According to r2SCAN, NbAuIn (space group P63/mmc, No. 194) has a calculated E_gap of 0.0 eV. At the HSE06 level, the Ag2SnSTe2(100) surface (space group Cmc21, No. 36) (6.6 Å slab) shows a calculated E_gap of 1.7 eV. At the r2SCAN level, the Hf2S(10-11) surface (space group P63/mmc, No. 194) (8.4 Å slab) shows a calculated E_gap of 0.0 eV. At the r2SCAN level, the BaY2Ag3(110) surface (space group P4/mmm, No. 123) (7.9 Å slab) shows a calculated E_gap of 0.0 eV. According to r²SCAN+D3(BJ)-ATM, an ultrathin sheet of GeBiTe3 (space group P-31m, No. 162) (N = 4 layers) has a calculated E_gap of 0.8 eV. At the PBEsol level, the Zr2AuC(001) surface (space group Cmcm, No. 63) (7.0 Å slab) shows a calculated E_gap of 0.0 eV. According to WC, Pb3SSe2 (space group P21/m, No. 11) has a calculated E_gap of 0.3 eV. According to PBEsol, Ca2Fe3RuSi2P2 (space group C2, No. 5) has a calculated E_gap of 0.0 eV. According to r²SCAN+D3(BJ), the K2CdCl4(100) surface (space group C2/m, No. 12) (17.2 Å slab) has a calculated E_gap of 4.4 eV. According to HSE12s, Pd4AgO8 (space group C2/m, No. 12) has a calculated E_gap of 0.0 eV. At the r²SCAN0 level, MgHgPbSiP4 (space group I-4) shows a calculated E_gap of 2.3 eV. At the HSE06 level, the Na2HgSnSe4(100) surface (space group I-4, No. 82) (16.8 Å slab) shows a calculated E_gap of 2.1 eV. At the vdW-DF3-opt2 level, the (100) surface of RbLiBr2 (space group Immm) (10.7 Å film) shows a calculated E_gap of 3.7 eV. At the HSE06 level, Mg4Zn3 (space group P63/m, No. 176) shows a calculated E_gap of 0.0 eV. According to HISS+SOC, an ultrathin sheet of HfTiSSe3 (space group Pm, No. 6) (N = 2 layers) has a calculated E_gap of 0.8 eV. At the PBEsol level, the IrRhZnGa(110) surface (space group F-43m, No. 216) (4.2 Å slab) shows a calculated E_gap of 0.0 eV. According to HSE06, the SiSn(001) surface (space group I213, No. 199) (H-capped slab of thickness 3.6 Å) has a calculated E_gap of 2.2 eV. According to BEEF-vdW, InMnI3 (space group C2/m) (remark: not the ground state) has a calculated E_gap of 1.2 eV. At the optB88-vdW level, a sheet of Hf2Zr2VSe10 (space group C2/m) (1 layer) shows a calculated E_gap of 0.0 eV. According to PBEsol, SrNiSi3 (space group I4mm, No. 107) has a calculated E_gap of 0.0 eV. At the HSE12s level, Sr2Au3Ga (space group Pmm2) shows a calculated E_gap of 0.0 eV. At the HSE06 level, the Zr5NO2(100) surface (space group C2/c, No. 15) (10.1 Å slab) shows a calculated E_gap of 0.0 eV. According to HSE06+D3(BJ), As9Se2S4 (space group P-1, No. 2) has a calculated E_gap of 0.0 eV. At the PBEsol level, the (010) surface of Y6Rh5Pd (space group Cmmm) (21.5 Å film) shows a calculated E_gap of 0.0 eV.